Simulation summary

- TaNb₂Au in Cmmm, no. 65: LDA incompressibility 208 GPa
- Fe₅Ga₃ in Cmmm, no. 65: phonons alone in PBEsol, with the spins held in order, at 300 K electron mean free path due to electron-phonon scattering at 300 K 9.6 nm, phonon-limited electrical resistivity at 300 K 28.77 micro-ohm cm
- ScSbS₃ in Pnma, no. 62, wavelength: 405, thickness: 400, diameter: 20, bias: 0.8, gap: HSE06, bands: semilocal: HSE06, with r²SCAN's spin-orbit correction theoretical photodiode band gap 2.07 eV
- Cd₂SiS₄ in I4̄, no. 82, carriers: both: PBEsol, with HSE06's band energies electron mobility along the highest-mobility axis (full matrix elements) 210 cm2/V·s, electron mobility perpendicular to the c axis in a tetragonal, trigonal or hexagonal crystal 210 cm2/V·s, mobility of electrons along the unique axis c of a uniaxial crystal 160 cm2/V·s, weighted electron mobility μ(m*_DOS/me)^(3/2) 26 cm2/V·s, electron momentum relaxation time 30 fs, absolute value of the Seebeck coefficient S at n = 10¹⁸ cm⁻³ (n-type, same model) 290 μV K⁻¹
- RbPb₂Sn₂ in I4/mmm, no. 139: r²SCAN+rVV10 incompressibility 32 GPa
- pilsenite (Bi₄Te₃), gap: HSE06, wavelength: 248, period: 100, width: 30, height: 150: r²SCAN, with independent particles 248 nm refractive index (RI) of the film 0.64, film extinction coefficient at 248 nm 1.84
- Y3GaS6 in Cmc21: r2SCAN incompressibility 69 GPa
- SrTe₃O₈ in C2/c, no. 15: r²SCAN, quasi-harmonic to first order c-axis CTE at 300 K (r2SCAN) 8.9 10⁻⁶/K
- Mg3CrN4 in Pmn21, temperature: 300, mass of: Cr, mass: 96.0: Boltzmann equation in r²SCAN, with Cr's mass set to 96 off-diagonal share of the phonon thermal conductivity at 300 K from r2SCAN Boltzmann transport with one atomic species assigned a different mass 1.20 %, four-phonon contribution to the total scattering rate of heat-carrying phonons at 300 K with one element's mass modified (BTE, r2SCAN) 2.8 %, phonon MFP at 50% κL accumulation at 300 K from the r2SCAN BTE with the atomic mass of one element modified 116.6 nm, κph,a (300 K, r2SCAN BTE, modified mass for one atomic species) 30.40 W/m-K, r2SCAN lattice thermal conductivity κ_lat in the b direction at 300 K from the Boltzmann transport equation with one element's mass altered 23.78 W/m-K, r²SCAN Boltzmann transport lattice thermal conductivity κ_lat along c at 300 K with an artificial mass for one element 30.89 W/m-K
- La₂O(CN₂)₂ in C2/c, no. 15: HSE06 theoretical minimum direct energy gap 4.77 eV, density 4.97 g/cm^3, energy relative to competing phases 19 meV atom⁻¹
- K₂GeP₂ in Ibam, no. 72: strained cells' levels (r²SCAN, without spin-orbit coupling) valence-band deformation potential 1.4 eV
- TaGeH in P6̄m2, no. 187, (112̄0) facet: r2SCAN surface formation energy 2.00 J m⁻²
- BaBi₂O(BO₃)₂ in P6₃/m, no. 176: r²SCAN+rVV10 modulus of rigidity 20 GPa, modulus of elasticity 55 GPa
- CaCrO4 in I41/amd: r²SCAN+U density 3.17 g/cm^3, energy relative to competing phases -159 meV atom⁻¹ [experiment: density = 3.12 g/cm³]
- GeSi₂O₆ in C2/c, no. 15: r²SCAN, of the electrons alone, at long wavelengths birefringence δ 0.048, refractive index 1.538
- LiLaTe₂ in R3̄m, no. 166: HSE06 theoretical minimum direct energy gap 2.68 eV
- half-Heusler TaCoSn, (110) facet, treated as non-magnetic: r2SCAN ionization energy 4.56 eV
- YMoN₂ in P1̄, no. 2: r2SCAN largest principal effective mass of holes 2.04 m0, vertical energy spacing from the valence band edge to the next band below 0.57 eV, minimum splitting between the top two valence bands near the VBM 0.36 eV, energy separation between the VBM and the opposite-spin valence band edge 0.00 eV
- Li₅Ti₂V₃O₁₀ in P1̄, no. 2: r²SCAN+U modulus of rigidity 89 GPa, modulus of elasticity 217 GPa
- Sc6SiSe5 in C2/m, (10-1) surface: r2SCAN E_vac − EF 3.12 eV
- LaSnO in P4/nmm, no. 129, (113) facet: r²SCAN+rVV10 surface formation energy 0.89 J m⁻²
- CaWO₄ (calcium tungsten oxide) in I4₁/a, no. 88, temperature: 300, mass of: Ca, mass: 87.6: Boltzmann equation in r²SCAN, with Ca's mass set to 87.6 off-diagonal share of the phonon thermal conductivity at 300 K from r2SCAN Boltzmann transport with one atomic species assigned a different mass 11.46 %, four-phonon contribution to the total scattering rate of heat-carrying phonons at 300 K with one element's mass modified (BTE, r2SCAN) 5.1 %, phonon MFP at 50% κL accumulation at 300 K from the r2SCAN BTE with the atomic mass of one element modified 8.5 nm, κph,a (300 K, r2SCAN BTE, modified mass for one atomic species) 2.85 W/m-K, r2SCAN lattice thermal conductivity κ_lat in the b direction at 300 K from the Boltzmann transport equation with one element's mass altered 2.85 W/m-K, r²SCAN Boltzmann transport lattice thermal conductivity κ_lat along c at 300 K with an artificial mass for one element 2.72 W/m-K
- Mg₂CdZn₂S₅ in Cmc2₁, no. 36, (110) facet: r2SCAN surface formation energy 0.53 J m⁻²
- As₂S₅ (arsenic(V) sulfide) in Fdd2, no. 43: strained cells' stresses (r²SCAN+rVV10) longitudinal modulus used as AMSET input 21 GPa